AgNaSe (space group P6_3/mmc) by DFT-LDA -> lowest ω_opt(Γ) (< 0 if imaginary) -69.14 1/cm